DFT results

PBE gives YSc6InN8 [Cmmm] (+3% biaxial strain in the (001) plane) a hole mass (harmonic mean over directions) of 0.374 m_e, an energy relative to the unstrained cell of 26.68 meV/atom and a mean in-plane stress, positive in tension of 11.37 GPa. r2SCAN gives CdZn3SSe3 [R3m] (-1% uniaxial strain along [1-100]) a hole mass (harmonic mean over directions) of 0.336 m_e, an energy relative to the unstrained cell of 0.530 meV/atom and a uniaxial stress, positive in tension of -0.680 GPa. PBE predicts that Zn2As2O7 [#12] ((010) in-plane biaxial strain of -2.4%) has a hole mass (harmonic mean over directions) of 1.753 m_e, an energy relative to the unstrained cell of 6.584 meV/atom and a mean in-plane stress, positive in tension of -3.316 GPa. PBE+D3(BJ) gives barium lead tin fluoride (Ba2PbSnF8) [#99] a hole mass (harmonic mean over directions) of 1.984 m_e.